Simulation summary

GeO₄Si (P321), +2% biaxial strain in the (0001) plane | GGA-PBEsol (remark: doubtful) | direction-averaged hole mass mh (harmonic mean): 2.159 m_0
24R-SiC (R3m), at 16 GPa | GFN1-xTB (tight binding) | direction-averaged hole mass mh (harmonic mean): 0.909 m_0 [experiment: SiC (α, P63mc) at ambient pressure: hole mass 1 m_e (weighted average)]
Se₃W (P2₁/c) | GGA-PBEsol (remark: doubtful: the gap is so narrow that the bands may be inverted) | direction-averaged hole mass mh (harmonic mean): 0.587 m_0
MgO₆Sn₅ (Cm) | r²SCAN | direction-averaged hole mass mh (harmonic mean): 0.827 m_0
CaO₆SrZr₂ (P4/mmm) | PBE+U (remark: doubtful) | direction-averaged hole mass mh (harmonic mean): 1.305 m_0
GeN₈Si₃SnZr (R3m), +1.2% uniaxial strain along [0001] | GLLB-SC | direction-averaged hole mass mh (harmonic mean): 0.489 m_0
ScInY2O6 (R3), -1% biaxial strain in the (10-10) plane | GGA-PBEsol (remark: doubtful) | direction-averaged hole mass mh (harmonic mean): 2.671 m_0
InS (C2/m), +1% biaxial strain in the (001) plane | PBE+D3(BJ) | direction-averaged hole mass mh (harmonic mean): 0.300 m_0 | E_strained − E_unstrained: 1.221 meV/atom | mean in-plane stress σ∥ (positive = tensile): 0.875 GPa
InBN2 (P3m1) | GGA-PBEsol | direction-averaged hole mass mh (harmonic mean): 0.375 m_0
HfO₈Zr₃ (P4̄m2), -1.6% biaxial strain in the (001) plane | GGA-PBE | direction-averaged hole mass mh (harmonic mean): 1.224 m_0 | E_strained − E_unstrained: 10.28 meV/atom | mean in-plane stress σ∥ (positive = tensile): -9.231 GPa
Pb3SnTi2O9 (P4/mmm) | r²SCAN (remark: doubtful) | direction-averaged hole mass mh (harmonic mean): 0.505 m_0
TiO2 (Fm-3m), on the lattice of ZrO2 | MS2 | direction-averaged hole mass mh (harmonic mean): 0.569 m_0 [experiment: unstrained TiO2 (anatase, I41/amd): hole mass 0.8 m_e (298 K)]